According to r2SCAN, τ7-Fe₂Al₃Si₃ has a density ρ of 4.43 g/cm3, a signed distance to the hull of all other phases (positive above) of 15 meV per atom, a cohesive energy of 4.48 eV atom⁻¹ and a total density of states (TDOS) at EF of 0.24 per eV per atom.
At the r2SCAN level, Ca1 Co4 Cu3 O12 (space group Im3̄) shows a density ρ of 6.21 g/cm3, a signed distance to the hull of all other phases (positive above) of 12 meV per atom, a cohesive energy of 4.60 eV atom⁻¹ and a total density of states (TDOS) at EF of 0.48 per eV per atom.
According to r2SCAN, Hf2CS MAX phase (space group P63/mmc) has a density ρ of 11.21 g/cm3, a signed distance to the hull of all other phases (positive above) of -45 meV per atom, a cohesive energy of 7.31 eV atom⁻¹ and a total density of states (TDOS) at EF of 0.14 per eV per atom.
At the r2SCAN level, CuSbTe (space group Pbcn) shows a density ρ of 6.09 g/cm3, a signed distance to the hull of all other phases (positive above) of 6 meV per atom and a cohesive energy of 2.98 eV atom⁻¹.